Calculated properties

r2SCAN+rVV10 run on AgHC₂O₂ (P2₁/c, #14) finished: shear modulus G = 14 GPa, modulus of elasticity = 38 GPa
r2SCAN+rVV10 run on ScIn₂Se₄ (R3̄m, #166) finished: shear modulus G = 8 GPa, modulus of elasticity = 22 GPa
r2SCAN+rVV10 run on Sc₅GeS₄ (I4/m, #87) finished: shear modulus G = 65 GPa, modulus of elasticity = 161 GPa
r2SCAN+U run on ScVO₃ (Ibca, #73) finished: shear modulus G = 87 GPa, modulus of elasticity = 228 GPa
r2SCAN run on Fe₂Co₃Al (P3̄m1, #164) finished: shear modulus G = 123 GPa, modulus of elasticity = 307 GPa
r2SCAN run on CaGa (R3̄m, #166) finished: shear modulus G = 21 GPa, modulus of elasticity = 51 GPa
r2SCAN run on Rb₁₂O₅F₂ (C2/m, #12) finished: shear modulus G = 7 GPa, modulus of elasticity = 19 GPa
r2SCAN run on YZr₂Sn (Cmcm, #63) finished: shear modulus G = 29 GPa, modulus of elasticity = 77 GPa
r2SCAN run on Cu₁₅AuP₁₆N₃₂ (I4̄, #82) finished: shear modulus G = 104 GPa, modulus of elasticity = 268 GPa
r2SCAN run on PdCu₅Ga₂ (P4̄m2, #115) finished: shear modulus G = 42 GPa, modulus of elasticity = 115 GPa
r2SCAN run on gamma-Cu₉Al₄ finished: shear modulus G = 79 GPa, modulus of elasticity = 201 GPa [lab value: Young's modulus 186.8 GPa (γ, nanoindentation)]
r2SCAN+rVV10 run on pyroxene-type BiGaO₃ finished: shear modulus G = 45 GPa, modulus of elasticity = 117 GPa
r2SCAN run on Ti5WC6 (C2/m) finished: shear modulus G = 215 GPa, modulus of elasticity = 515 GPa
r2SCAN run on NbVC₂ (R3̄m, #166) finished: shear modulus G = 214 GPa, modulus of elasticity = 515 GPa
r2SCAN run on V₂₀Si₄C₇As (Cmm2, #35) finished: shear modulus G = 165 GPa, modulus of elasticity = 404 GPa
r2SCAN run on LaGeSe3 (P21/c) finished: shear modulus G = 21 GPa, modulus of elasticity = 53 GPa